DFT results

Within HSE06 hybrid DFT, trigonal CNNb2W2 in P3m1, #156 is found to have a theoretical energy gap of 0.0 eV.
trigonal ordered Mg0.25Hg0.5Zn0.25Te in P3m1, #156 (on the lattice of CdHg2ZnTe4) was studied in evGW0@r2SCAN, where its theoretical energy gap equals 0.8 eV.
Within vdW-DF2, monoclinic ordered SiS0.5Te0.5Se in Cm, #8 is found to have a theoretical energy gap of 1.2 eV.
Within HSE06 hybrid DFT, tetragonal CsKO4Os in I-4, #82 is found to have a theoretical energy gap of 2.6 eV.